Sc4IrGa3 in Pmm2, iridium-193 Mössbauer spectra
functional: DFT (r2SCAN)
isomer shift at Ir nuclei with respect to a metallic Ir absorber: 1.66 mm/s

La6IrIn2 in P-62m, iridium-193 Mössbauer spectra
functional: DFT (r2SCAN)
isomer shift at Ir nuclei with respect to a metallic Ir absorber: 2.59 mm/s

K4IrO4 in C2/m, iridium-193 Mössbauer spectra
functional: DFT (r2SCAN)
isomer shift at Ir nuclei with respect to a metallic Ir absorber: 1.90 mm/s

Hf5Co2Ir in I4/mcm, iridium-193 Mössbauer spectra
functional: DFT (r2SCAN)
isomer shift at Ir nuclei with respect to a metallic Ir absorber: 2.47 mm/s

IrPt5Zn6 in P2/m, iridium-193 Mössbauer spectra
functional: DFT (r2SCAN)
isomer shift at Ir nuclei with respect to a metallic Ir absorber: -1.04 mm/s

Fe3RhIr2 in Cmmm, 193Ir Mössbauer spectrum
functional: DFT (r2SCAN)
isomer shift at Ir nuclei with respect to a metallic Ir absorber: 0.20 mm/s

BaIrAuBi2 in P2_1/m, iridium-193 Mössbauer spectra
functional: r²SCAN+rVV10
isomer shift at Ir nuclei with respect to a metallic Ir absorber: -0.18 mm/s

Ir2ZrAl in P4/mmm, iridium-193 Mössbauer spectra
functional: DFT (r2SCAN)
isomer shift at Ir nuclei with respect to a metallic Ir absorber: 0.44 mm/s

La2NiIrGe4 in Amm2, 193Ir Mössbauer spectrum
functional: DFT (r2SCAN)
isomer shift at Ir nuclei with respect to a metallic Ir absorber: 0.31 mm/s

Zr2RhIr in Cmcm, iridium-193 Mössbauer spectra
functional: DFT (r2SCAN)
isomer shift at Ir nuclei with respect to a metallic Ir absorber: 2.45 mm/s

V6Cr5Ir in Immm, iridium-193 Mössbauer spectra
functional: DFT (r2SCAN)
isomer shift at Ir nuclei with respect to a metallic Ir absorber: 2.16 mm/s

ZrFe4Ir in F-43m, iridium-193 Mössbauer spectra
functional: DFT (r2SCAN)
isomer shift at Ir nuclei with respect to a metallic Ir absorber: 0.36 mm/s
Mössbauer quadrupole splitting of iridium: 0.00 mm/s

CaLaIr4Si4 in P4/mmm, iridium-193 Mössbauer spectra
functional: DFT (r2SCAN)
isomer shift at Ir nuclei with respect to a metallic Ir absorber: -0.08 mm/s

CoIr in Pmmn, 193Ir Mössbauer spectrum
functional: DFT (r2SCAN)
isomer shift at Ir nuclei with respect to a metallic Ir absorber: 0.70 mm/s

La4Ir2Ag in R-3m, 193Ir Mössbauer spectrum
functional: r²SCAN+rVV10
isomer shift at Ir nuclei with respect to a metallic Ir absorber: 3.77 mm/s

CaIrZn11 in C2/m, iridium-193 Mössbauer spectra
functional: DFT (r2SCAN)
isomer shift at Ir nuclei with respect to a metallic Ir absorber: -0.46 mm/s